Calculated properties

* Zn2SnSiO6 (R3): GGA-PBE computed band gap 1.86 eV